First-principles data

Task: estimate the RPBE on r²SCAN geometries result for a recoiling N atom in silicon nitride (β-Si3N4, site on a C_3 axis, CN = 3 (Si), 182-atom cell, T = 0 K, E_recoil = 17.2 eV, initial velocity ≈3° off [0001], 87° from a PKA→neighbor bond, impact parameter b = 0.1 Å to N at 2.9 Å along the path, one MD run) (remark: not checked against measurements).
Answer: maximum potential energy along the trajectory relative to the perfect crystal 14.06 eV

Q: What does PBEsol + Boltzmann transport with a constant mean free path give for YNiGe2 [Cmcm] (r2SCAN structure, axes a < c < b) (remark: the same calculation in r2SCAN missed its lab check)?
A: The apparent Hall density at T = 295 K based on the magnitude of the average R_H is 2.52 ×10²² cm⁻³ and the 295 K Hall mobility per nm of MFP is 1.66 cm²/Vs.

Task: estimate the ωB97M-V//ωB97X-D3(BJ) result for the reactant complex of the gas-phase protolysis GaF3 + N2H4 → Ga(NH2NH)F2 + HF (singlet) (remark: not checked against measurements).
Answer: enthalpy at 298 K with respect to the infinitely separated reactants -160.9 kJ mol⁻¹

Task: estimate the DD-PBE0 result for molecular O2 trapped interstitially in an amorphous In/Ga/Zn oxide, In:Ga:Zn = 1:2:1 (averaged over sites adjacent to voids, E_F at the CBM, relative to O2 gas) (remark: a learned potential made the glass; not checked against measurements, and a related check on crystals missed; without dispersion).
Answer: E_form, charge state 0 0.89 eV, E_form, charge state -1 -0.38 eV and E_form, charge state -2 -1.34 eV

Task: estimate the r²SCAN result for an O atom (bonded to 1 In and 2 Ga; 2.96 Å from the defect) at an O vacancy (charge 0; the missing O was bonded to 1 In, 1 Ga and 1 Zn; nearest metals Ga at 1.6 Å, Zn at 1.6 Å, In at 2.0 Å, In at 3.5 Å and Ga at 3.6 Å) in amorphous indium gallium zinc oxide with an atomic ratio of In:Ga:Zn = 2:1:2 (remark: not checked against measurements; a learned potential made the glass; with the core hole its sign may differ).
Answer: initial-state chemical shift of the O 1s binding energy from its mean in the defect-free film 0.12 eV and change in the atom's initial-state O 1s binding energy on introducing the defect -0.03 eV

Q: What does GGA-PBEsol give for a supported Mo_4 cluster on bare RuO2(110) (remark: the slab's magnetism may be an artefact; the same calculation in r2SCAN+rVV10 missed its lab check; reactions weren't searched for, so a lower one may exist)?
A: The energy of a surface-bond-breaking form relative to the ground-state intact form is -5.24 eV.

Task: estimate the optB88-vdW//rev-vdW-DF2 result for *CH3CH2CHC → *CH3CHCHC + *H over Rh(111) (remark: the same calculation in rev-vdW-DF2 missed its lab check).
Answer: E_a from the adsorbed reactant 0.83 eV

Q: What does r²SCAN+rVV10 give for planar-constrained hexagonal h-AlN with 16.7% of the cations replaced by La (film constrained in plane to the (0001) net of the wurtzite phase, equibiaxial strain 0%, alloy modeled by one Al40La8N48 SQS) (remark: not checked against measurements)?
A: The film energy relative to the wurtzite-type film is 436.1 meV per formula unit.

Task: estimate the rev-vdW-DF2 result for *CHCHC → *CCHC + *H over Ru(0001) (remark: this method missed its lab check).
Answer: E_a from the adsorbed reactant 0.65 eV

Q: What does B2GP-PLYP-D3(BJ)//ωB97X-D3(BJ) give for gaseous Ni(NH3) (name: amminenickel) (remark: a ground state's spin is unsure)?
A: The E(triplet) − E(singlet) is 0.07 eV.

Q: What does rev-vdW-DF2//r²SCAN+rVV10 give for the reaction Ni(NH2)* + Cl* → Ni vacancy + NiCl(NH2)(g) at a top Ni atom (originally bonded to 5 Cl) on NiCl2 (10-14) surface (A = 1.44 nm² per surface cell) (remark: not checked against measurements; its electronic state is in doubt)?
A: The energy change on desorption of the etch product is 2.96 eV.

Task: estimate the ωB97M-V//ωB97X-D3(BJ) result for the gas-phase dissociation Ge(CF3)⁺ (rearranged) → Ge⁺ + CF3 (remark: not checked against measurements).
Answer: ΔE_diss(0 K) 3.11 eV